Computed values

| Compound | Symmetry | Case | Theory | Result |
|---|---|---|---|---|
| B1 Lu1 Ni4 | P6/mmm | - | r2SCAN | nearest neighbours (Ni–B) 2.01 Å; nearest neighbours (Ni–Ni) 2.44 Å; nearest neighbours (Lu–B) 2.82 Å; nearest neighbours (Lu–Ni) 2.82 Å |
| Cu2 Pd6 Sb1 | C2/m | antimony-121 Mössbauer spectra | r2SCAN | isomer shift against InSb (Sb) 2.08 mm/s; quadrupole coupling (Sb) 2.09 mm/s; field gradient Vzz (Sb) -4.77 ×10²¹ V/m²; field gradient's asymmetry (Sb) 0.08 |
| Er2 Eu1 S4 | Pnma | - | r2SCAN | elastic constant (C44) 46.0 GPa; elastic constant (C55) 28.0 GPa; elastic constant (C66) 35.0 GPa |
| O13 Ti8 | R-3 | - | r2SCAN+U | elastic constant (C11) 237 GPa; elastic constant (C12) 118 GPa; elastic constant (C13) 128 GPa; elastic constant (C33) 242 GPa; elastic constant (C44) 84.6 GPa; elastic constant (C14) 11.1 GPa |